Relaxed structures from a DFT study of S on N's site at the threading edge (a-type) dislocation in GaN (P63mc)

They can include metastable forms and reference structures, such as a clean host or a free molecule. Learned potentials proposed many of the starting structures, and made any amorphous part.

The defect in the dipole's cell (Ga340N339S, charge -1), relaxed in r2SCAN:
680
Lattice="27.1075 0 -0.0001 1.6682 27.6389 -0.0003 0 0 10.3674" pbc="T T T"
Ga 16.06 0.325 0
Ga 22.693 16.595 0.001
Ga 22.782 25.031 0.013
Ga 19.308 25.215 0.015
Ga 15.917 25.398 -0.001
Ga 21.262 19.214 0.118
Ga 20.492 22.51 0.128
N 18.032 8.437 1.944
N 21.158 8.378 1.944
N 24.292 8.409 1.944
N 27.403 8.535 1.943
N 14.942 8.582 1.943
N 3.33 8.758 1.934
N 11.926 8.797 1.933
N 6.153 9.164 1.887
N 9.111 9.188 1.884
N 19.639 11.19 1.935
N 22.702 11.165 1.934
N 16.607 11.333 1.937
N 25.753 11.264 1.935
N 1.647 11.481 1.933
N 13.617 11.542 1.935
N 4.58 11.791 1.92
N 10.685 11.823 1.919
N 7.63 11.928 1.915
N 21.178 13.935 1.922
N 24.206 13.983 1.925
N 18.172 14.077 1.928
N 27.19 14.208 1.928
N 15.195 14.301 1.933
N 3.05 14.477 1.93
N 12.22 14.524 1.931
N 6.092 14.634 1.928
N 9.175 14.647 1.929
N 22.694 16.674 1.914
N 19.709 16.791 1.912
N 25.647 16.913 1.912
N 16.761 17.057 1.929
N 1.507 17.189 1.932
N 13.767 17.256 1.935
N 4.549 17.354 1.934
N 7.635 17.417 1.936
N 10.721 17.383 1.936
N 21.264 19.498 1.901
N 24.077 19.561 1.882
N 18.394 19.801 1.918
N 26.994 19.891 1.929
N 15.388 19.984 1.934
N 2.949 20.064 1.934
N 12.315 20.112 1.94
N 6.064 20.155 1.94
N 9.197 20.171 1.941
N 24.991 22.497 1.904
N 17.297 22.615 1.937
N 28.247 22.7 1.929
N 4.38 22.836 1.944
N 14.066 22.787 1.946
N 7.614 22.901 1.948
N 10.841 22.885 1.949
N 19.448 0.143 1.966
N 22.8 0.15 1.967
N 16.055 0.305 1.965
N 26.221 0.329 1.96
N 2.524 0.517 1.96
N 12.661 0.499 1.962
N 5.918 0.682 1.966
N 9.275 0.678 1.966
N 17.822 2.916 1.961
N 21.132 2.868 1.959
N 24.452 2.915 1.959
N 0.727 3.067 1.959
N 14.464 3.066 1.961
N 4.145 3.264 1.964
N 11.06 3.27 1.965
N 7.606 3.459 1.978
N 19.519 5.621 1.954
N 22.77 5.614 1.954
N 16.258 5.708 1.956
N 26.045 5.688 1.955
N 2.268 5.851 1.959
N 12.947 5.875 1.96
N 5.687 6.124 1.971
N 9.537 6.151 1.971
N 20.491 22.442 1.962
N 22.792 24.976 1.981
N 19.292 25.194 1.976
N 26.295 25.229 1.956
N 2.59 25.427 1.953
N 15.902 25.38 1.959
N 5.939 25.573 1.956
N 9.251 25.619 1.958
N 12.559 25.55 1.958
Ga 19.47 1.995 2.59
Ga 22.794 2.003 2.589
Ga 16.111 2.138 2.592
Ga 26.173 2.162 2.59
Ga 12.723 2.336 2.593
Ga 2.473 2.351 2.592
Ga 5.903 2.536 2.595
Ga 9.305 2.534 2.595
Ga 21.141 4.71 2.589
Ga 17.869 4.758 2.589
Ga 24.42 4.757 2.588
Ga 0.638 4.898 2.589
Ga 14.562 4.901 2.589
Ga 4.033 5.095 2.595
Ga 11.182 5.105 2.594
Ga 7.603 5.32 2.632
Ga 16.438 7.547 2.59
Ga 19.577 7.462 2.589
Ga 22.734 7.454 2.589
Ga 25.889 7.526 2.589
Ga 1.902 7.671 2.591
Ga 13.342 7.697 2.591
Ga 4.926 7.884 2.591
Ga 10.336 7.908 2.59
Ga 21.164 10.213 2.588
Ga 24.255 10.245 2.588
Ga 18.083 10.276 2.588
Ga 15.045 10.425 2.588
Ga 27.32 10.373 2.589
Ga 3.218 10.595 2.585
Ga 12.053 10.637 2.585
Ga 6.137 10.955 2.585
Ga 9.135 10.974 2.584
Ga 19.639 13.02 2.584
Ga 22.702 12.991 2.584
Ga 25.756 13.094 2.586
Ga 16.623 13.174 2.585
Ga 1.644 13.32 2.584
Ga 13.64 13.387 2.584
Ga 4.61 13.602 2.586
Ga 10.668 13.633 2.587
Ga 7.637 13.725 2.586
Ga 21.167 15.753 2.576
Ga 24.225 15.799 2.585
Ga 18.17 15.912 2.584
Ga 27.205 16.039 2.583
Ga 15.208 16.147 2.582
Ga 3.071 16.304 2.586
Ga 12.214 16.351 2.587
Ga 6.106 16.451 2.587
Ga 9.171 16.465 2.587
Ga 22.648 18.483 2.595
Ga 19.764 18.636 2.584
Ga 25.627 18.719 2.598
Ga 16.842 18.905 2.58
Ga 1.469 19.023 2.586
Ga 13.821 19.092 2.586
Ga 4.528 19.183 2.586
Ga 7.634 19.244 2.586
Ga 10.743 19.212 2.587
Ga 18.883 21.597 2.585
Ga 26.727 21.706 2.592
Ga 15.642 21.809 2.579
Ga 2.799 21.889 2.581
Ga 12.43 21.942 2.582
Ga 6.013 21.986 2.583
Ga 9.224 22.003 2.584
Ga 20.956 24.143 2.623
Ga 24.618 24.299 2.6
Ga 17.548 24.428 2.58
Ga 28.05 24.516 2.585
Ga 14.193 24.616 2.584
Ga 4.297 24.665 2.584
Ga 7.604 24.736 2.585
Ga 10.89 24.72 2.585
Ga 22.783 26.861 2.592
Ga 19.382 27.009 2.6
Ga 26.218 27.06 2.59
Ga 15.985 27.209 2.589
Ga 2.526 27.255 2.588
Ga 5.918 27.413 2.588
Ga 12.604 27.391 2.589
Ga 9.263 27.464 2.589
Ga 7.639 8.444 2.714
Ga 23.798 21.24 2.69
N 21.142 4.723 4.547
N 17.872 4.771 4.548
N 24.42 4.776 4.546
N 0.635 4.924 4.547
N 14.57 4.915 4.549
N 16.446 7.54 4.535
N 19.579 7.46 4.537
N 22.733 7.455 4.536
N 25.883 7.526 4.534
N 1.885 7.664 4.529
N 13.364 7.683 4.53
N 4.894 7.86 4.52
N 10.374 7.879 4.518
N 7.642 8.153 4.507
N 21.164 10.203 4.529
N 24.259 10.235 4.529
N 18.078 10.261 4.53
N 15.039 10.404 4.53
N 27.326 10.358 4.529
N 3.229 10.576 4.525
N 12.045 10.614 4.525
N 6.153 10.911 4.502
N 9.123 10.931 4.501
N 19.632 13 4.521
N 22.707 12.977 4.52
N 16.61 13.15 4.525
N 25.767 13.08 4.523
N 1.661 13.298 4.525
N 13.623 13.361 4.526
N 4.627 13.577 4.518
N 10.654 13.608 4.519
N 7.639 13.703 4.514
N 21.165 15.727 4.501
N 24.228 15.793 4.512
N 18.162 15.886 4.519
N 27.215 16.021 4.523
N 15.193 16.118 4.526
N 3.085 16.283 4.524
N 12.201 16.329 4.527
N 6.113 16.435 4.524
N 9.167 16.449 4.525
N 22.649 18.489 4.494
N 19.746 18.59 4.501
N 25.612 18.716 4.52
N 16.821 18.87 4.521
N 1.471 19.006 4.526
N 13.811 19.073 4.531
N 4.532 19.172 4.531
N 7.634 19.236 4.532
N 10.738 19.201 4.533
N 23.689 21.335 4.499
N 18.769 21.59 4.535
N 26.725 21.714 4.529
N 15.616 21.809 4.543
N 2.806 21.894 4.537
N 12.423 21.944 4.541
N 6.016 21.99 4.539
N 9.223 22.006 4.541
N 24.629 24.336 4.548
N 28.053 24.543 4.547
N 14.19 24.638 4.55
N 4.3 24.687 4.546
N 10.889 24.736 4.548
N 7.606 24.753 4.547
N 2.531 27.293 4.55
N 19.467 2.013 4.556
N 22.798 2.029 4.553
N 16.115 2.152 4.556
N 26.177 2.199 4.55
N 2.475 2.387 4.554
N 12.722 2.366 4.557
N 5.906 2.561 4.565
N 9.303 2.557 4.565
N 4.03 5.124 4.557
N 11.187 5.13 4.558
N 7.605 5.331 4.59
N 21.01 24.113 4.585
N 17.543 24.462 4.551
N 22.787 26.884 4.564
N 19.397 27.003 4.568
N 26.225 27.103 4.551
N 15.983 27.242 4.554
N 5.922 27.441 4.553
N 12.601 27.417 4.555
N 9.263 27.486 4.555
Ga 22.667 16.709 5.147
Ga 21.24 19.699 5.085
Ga 20.698 22.116 5.096
Ga 19.449 0.15 5.181
Ga 22.8 0.17 5.178
Ga 16.071 0.302 5.182
Ga 26.219 0.363 5.181
Ga 2.523 0.55 5.181
Ga 12.667 0.523 5.182
Ga 5.919 0.702 5.181
Ga 9.279 0.696 5.181
Ga 17.823 2.929 5.179
Ga 21.131 2.88 5.179
Ga 24.452 2.937 5.178
Ga 0.725 3.098 5.179
Ga 14.471 3.081 5.179
Ga 4.145 3.297 5.179
Ga 11.064 3.298 5.179
Ga 7.607 3.468 5.181
Ga 19.521 5.627 5.177
Ga 22.768 5.622 5.177
Ga 16.264 5.713 5.175
Ga 26.04 5.7 5.175
Ga 2.26 5.864 5.171
Ga 12.958 5.881 5.17
Ga 5.689 6.15 5.168
Ga 9.536 6.177 5.167
Ga 18.034 8.43 5.178
Ga 21.158 8.374 5.178
Ga 24.29 8.406 5.178
Ga 27.398 8.526 5.179
Ga 14.949 8.566 5.179
Ga 3.323 8.739 5.178
Ga 11.938 8.773 5.177
Ga 6.187 9.108 5.158
Ga 9.084 9.132 5.156
Ga 19.635 11.181 5.177
Ga 22.703 11.159 5.177
Ga 16.602 11.318 5.177
Ga 25.759 11.256 5.177
Ga 1.656 11.463 5.177
Ga 13.611 11.52 5.176
Ga 4.601 11.764 5.173
Ga 10.669 11.795 5.172
Ga 7.633 11.904 5.171
Ga 21.174 13.932 5.171
Ga 24.207 13.985 5.173
Ga 18.166 14.068 5.173
Ga 27.202 14.193 5.176
Ga 15.185 14.28 5.174
Ga 3.067 14.457 5.176
Ga 12.207 14.503 5.177
Ga 6.101 14.619 5.176
Ga 9.17 14.632 5.177
Ga 19.722 16.807 5.164
Ga 25.644 16.91 5.182
Ga 16.76 17.038 5.17
Ga 1.514 17.174 5.175
Ga 13.764 17.238 5.177
Ga 4.555 17.342 5.178
Ga 7.636 17.408 5.179
Ga 10.718 17.371 5.179
Ga 24.03 19.607 5.191
Ga 18.411 19.779 5.157
Ga 26.979 19.891 5.169
Ga 15.401 19.972 5.175
Ga 2.941 20.058 5.178
Ga 12.32 20.105 5.18
Ga 6.062 20.153 5.18
Ga 9.198 20.169 5.18
Ga 24.968 22.498 5.228
Ga 17.311 22.625 5.175
Ga 28.24 22.709 5.185
Ga 4.379 22.847 5.178
Ga 14.072 22.794 5.178
Ga 7.615 22.911 5.179
Ga 10.844 22.893 5.179
Ga 22.788 24.979 5.183
Ga 19.345 25.119 5.18
Ga 26.285 25.261 5.187
Ga 15.918 25.399 5.179
Ga 2.585 25.456 5.179
Ga 5.939 25.594 5.179
Ga 9.253 25.636 5.18
Ga 12.565 25.567 5.179
N 22.802 0.159 7.148
N 16.068 0.283 7.148
N 26.227 0.339 7.143
N 2.525 0.518 7.144
N 12.666 0.494 7.147
N 5.919 0.682 7.15
N 17.822 2.912 7.144
N 21.13 2.868 7.143
N 24.453 2.918 7.143
N 0.729 3.071 7.143
N 14.468 3.058 7.145
N 4.146 3.265 7.148
N 11.062 3.268 7.149
N 19.518 5.62 7.138
N 22.769 5.614 7.137
N 16.258 5.706 7.14
N 26.045 5.689 7.139
N 2.269 5.852 7.143
N 12.949 5.872 7.144
N 18.031 8.436 7.128
N 21.157 8.376 7.127
N 24.292 8.409 7.127
N 27.404 8.536 7.126
N 14.942 8.582 7.127
N 3.329 8.761 7.118
N 11.927 8.796 7.117
N 6.153 9.165 7.07
N 9.111 9.188 7.068
N 19.637 11.185 7.117
N 22.702 11.162 7.117
N 16.608 11.335 7.12
N 25.755 11.263 7.118
N 1.644 11.488 7.118
N 13.617 11.543 7.119
N 4.579 11.793 7.103
N 10.685 11.823 7.103
N 7.63 11.928 7.098
N 21.173 13.922 7.104
N 24.209 13.974 7.105
N 18.175 14.081 7.112
N 27.182 14.225 7.117
N 15.197 14.304 7.118
N 3.048 14.481 7.113
N 12.221 14.525 7.114
N 6.092 14.634 7.112
N 9.175 14.648 7.112
N 22.686 16.614 7.065
N 19.726 16.801 7.098
N 25.618 16.963 7.118
N 16.768 17.063 7.114
N 1.502 17.197 7.114
N 13.771 17.258 7.118
N 4.547 17.355 7.118
N 7.634 17.417 7.12
N 10.723 17.384 7.12
N 21.308 19.484 7.086
N 23.946 19.679 7.106
N 18.423 19.802 7.102
N 26.973 19.909 7.107
N 15.404 19.985 7.118
N 2.938 20.061 7.121
N 12.322 20.112 7.124
N 6.061 20.154 7.125
N 9.198 20.171 7.126
N 20.801 22.33 7.148
N 24.978 22.519 7.119
N 17.373 22.604 7.141
N 28.233 22.691 7.137
N 4.377 22.833 7.132
N 14.089 22.782 7.136
N 7.616 22.9 7.134
N 10.848 22.883 7.135
N 26.306 25.257 7.145
N 2.591 25.428 7.138
N 15.917 25.369 7.143
N 12.565 25.546 7.142
N 5.94 25.572 7.14
N 9.253 25.618 7.142
N 19.453 0.138 7.151
N 9.277 0.676 7.151
N 7.606 3.459 7.162
N 5.687 6.125 7.154
N 9.538 6.15 7.154
N 22.801 24.992 7.162
N 19.335 25.13 7.15
Ga 22.357 21.068 7.471
Ga 22.688 18.378 7.704
Ga 19.786 18.628 7.728
Ga 25.529 18.834 7.738
Ga 18.975 21.58 7.726
Ga 26.598 21.731 7.722
Ga 24.626 24.25 7.748
Ga 19.469 1.992 7.772
Ga 22.794 2.008 7.771
Ga 16.116 2.126 7.772
Ga 26.176 2.167 7.773
Ga 12.725 2.332 7.776
Ga 2.474 2.352 7.776
Ga 5.904 2.536 7.779
Ga 9.306 2.532 7.779
Ga 21.14 4.71 7.771
Ga 17.869 4.756 7.772
Ga 24.421 4.759 7.771
Ga 0.64 4.901 7.773
Ga 14.564 4.896 7.772
Ga 4.034 5.096 7.778
Ga 11.183 5.104 7.777
Ga 7.604 5.32 7.816
Ga 16.437 7.545 7.773
Ga 19.576 7.461 7.772
Ga 22.734 7.454 7.772
Ga 25.89 7.526 7.773
Ga 1.903 7.672 7.774
Ga 13.343 7.696 7.774
Ga 4.926 7.885 7.775
Ga 10.336 7.907 7.774
Ga 21.163 10.211 7.77
Ga 24.256 10.244 7.771
Ga 18.081 10.274 7.771
Ga 15.045 10.426 7.771
Ga 27.32 10.373 7.771
Ga 3.216 10.599 7.769
Ga 12.053 10.637 7.768
Ga 6.136 10.956 7.768
Ga 9.136 10.974 7.767
Ga 19.636 13.012 7.765
Ga 22.703 12.987 7.764
Ga 25.758 13.092 7.766
Ga 16.624 13.176 7.767
Ga 1.638 13.331 7.766
Ga 13.642 13.389 7.767
Ga 4.607 13.605 7.77
Ga 10.669 13.634 7.77
Ga 7.637 13.726 7.77
Ga 21.163 15.729 7.755
Ga 24.233 15.786 7.754
Ga 18.177 15.917 7.755
Ga 27.185 16.072 7.76
Ga 15.213 16.151 7.765
Ga 3.064 16.309 7.767
Ga 12.217 16.353 7.77
Ga 6.104 16.452 7.77
Ga 9.172 16.466 7.771
Ga 16.859 18.911 7.762
Ga 1.437 19.036 7.761
Ga 13.831 19.095 7.768
Ga 4.519 19.184 7.767
Ga 7.633 19.245 7.77
Ga 10.747 19.213 7.77
Ga 15.677 21.804 7.758
Ga 2.779 21.889 7.76
Ga 12.443 21.941 7.767
Ga 6.01 21.985 7.767
Ga 9.227 22.003 7.768
Ga 21.021 24.157 7.753
Ga 17.565 24.424 7.767
Ga 28.04 24.512 7.755
Ga 14.201 24.613 7.768
Ga 4.295 24.664 7.765
Ga 7.605 24.735 7.769
Ga 10.893 24.719 7.769
Ga 22.796 26.866 7.767
Ga 19.398 26.98 7.764
Ga 26.222 27.071 7.767
Ga 15.991 27.202 7.772
Ga 2.525 27.255 7.77
Ga 5.918 27.412 7.771
Ga 12.607 27.388 7.772
Ga 9.264 27.462 7.773
Ga 7.639 8.445 7.897
N 22.688 18.349 9.637
N 19.468 2.025 9.738
N 22.799 2.038 9.737
N 16.11 2.166 9.735
N 26.178 2.203 9.734
N 2.475 2.386 9.738
N 12.721 2.366 9.74
N 5.906 2.56 9.748
N 9.303 2.556 9.749
N 21.142 4.728 9.73
N 17.871 4.775 9.731
N 24.421 4.779 9.73
N 0.636 4.925 9.731
N 14.568 4.919 9.732
N 4.03 5.123 9.741
N 11.186 5.13 9.741
N 16.445 7.541 9.718
N 19.578 7.461 9.72
N 22.734 7.455 9.72
N 25.885 7.526 9.718
N 1.887 7.663 9.713
N 13.363 7.684 9.713
N 4.895 7.86 9.703
N 10.374 7.88 9.702
N 7.642 8.153 9.691
N 21.163 10.2 9.713
N 24.262 10.232 9.713
N 18.075 10.258 9.713
N 15.037 10.403 9.713
N 27.331 10.354 9.712
N 3.23 10.577 9.708
N 12.045 10.616 9.708
N 6.153 10.912 9.686
N 9.123 10.932 9.684
N 19.625 12.99 9.703
N 22.709 12.968 9.703
N 16.604 13.147 9.707
N 25.778 13.067 9.704
N 1.664 13.3 9.707
N 13.623 13.363 9.71
N 4.628 13.579 9.702
N 10.654 13.609 9.702
N 7.639 13.703 9.698
N 21.159 15.701 9.688
N 24.251 15.755 9.688
N 18.146 15.875 9.692
N 27.221 16.026 9.7
N 15.194 16.123 9.708
N 3.084 16.286 9.707
N 12.202 16.331 9.71
N 6.113 16.436 9.708
N 9.167 16.45 9.709
N 19.733 18.562 9.656
N 25.601 18.736 9.677
N 16.849 18.883 9.705
N 1.454 19.013 9.708
N 13.823 19.076 9.714
N 4.526 19.173 9.714
N 7.634 19.237 9.716
N 10.743 19.202 9.716
N 18.931 21.586 9.701
N 26.632 21.705 9.712
N 15.664 21.804 9.72
N 2.778 21.89 9.721
N 12.439 21.943 9.725
N 6.008 21.99 9.724
N 9.225 22.006 9.725
N 20.985 24.246 9.739
N 24.625 24.357 9.736
N 17.556 24.461 9.736
N 28.043 24.542 9.727
N 14.196 24.635 9.732
N 4.296 24.685 9.729
N 10.891 24.734 9.732
N 7.605 24.752 9.731
N 22.793 26.908 9.746
N 19.385 27.048 9.734
N 26.225 27.118 9.735
N 15.984 27.241 9.737
N 2.529 27.291 9.734
N 5.921 27.439 9.737
N 12.602 27.415 9.738
N 9.264 27.484 9.738
N 7.605 5.331 9.774
S 22.889 21.484 9.752
Ga 6.187 9.109 10.342
Ga 9.084 9.132 10.339
Ga 25.651 16.896 10.345
Ga 25.014 22.583 10.346
Ga 28.216 22.708 10.344
Ga 19.447 0.169 10.365
Ga 22.802 0.185 10.365
Ga 26.223 0.369 10.365
Ga 2.523 0.549 10.364
Ga 12.666 0.523 10.365
Ga 5.919 0.701 10.364
Ga 9.279 0.694 10.365
Ga 17.821 2.934 10.363
Ga 21.132 2.886 10.363
Ga 24.454 2.941 10.362
Ga 0.726 3.099 10.363
Ga 14.467 3.088 10.363
Ga 4.145 3.296 10.363
Ga 11.063 3.298 10.363
Ga 7.607 3.467 10.364
Ga 19.52 5.628 10.361
Ga 22.768 5.623 10.361
Ga 16.263 5.715 10.359
Ga 26.041 5.701 10.359
Ga 2.261 5.864 10.355
Ga 12.956 5.883 10.354
Ga 5.689 6.149 10.351
Ga 9.536 6.177 10.351
Ga 18.033 8.428 10.362
Ga 21.157 8.373 10.362
Ga 24.291 8.404 10.362
Ga 27.401 8.524 10.363
Ga 14.948 8.566 10.362
Ga 3.324 8.739 10.362
Ga 11.938 8.775 10.361
Ga 19.632 11.174 10.362
Ga 22.704 11.151 10.362
Ga 25.764 11.247 10.362
Ga 16.599 11.316 10.361
Ga 1.658 11.463 10.359
Ga 13.61 11.522 10.359
Ga 4.602 11.765 10.356
Ga 10.668 11.796 10.356
Ga 7.633 11.904 10.354
Ga 21.169 13.905 10.36
Ga 24.22 13.954 10.361
Ga 18.159 14.056 10.359
Ga 27.205 14.192 10.356
Ga 15.183 14.281 10.358
Ga 3.068 14.459 10.359
Ga 12.207 14.504 10.36
Ga 6.101 14.619 10.36
Ga 9.171 14.633 10.36
Ga 19.697 16.748 10.357
Ga 16.759 17.041 10.357
Ga 1.517 17.176 10.359
Ga 13.764 17.239 10.362
Ga 4.555 17.343 10.362
Ga 7.636 17.409 10.362
Ga 10.719 17.372 10.363
Ga 24.013 19.462 10.365
Ga 18.438 19.777 10.364
Ga 26.97 19.885 10.361
Ga 15.414 19.97 10.363
Ga 2.936 20.056 10.36
Ga 12.326 20.104 10.364
Ga 6.06 20.153 10.362
Ga 9.2 20.169 10.363
Ga 17.348 22.62 10.36
Ga 4.367 22.845 10.358
Ga 14.093 22.791 10.36
Ga 7.614 22.909 10.362
Ga 10.851 22.891 10.362
Ga 26.299 25.289 10.361
Ga 2.583 25.454 10.36
Ga 5.938 25.592 10.362
Ga 9.254 25.634 10.363
Ga 12.567 25.565 10.363
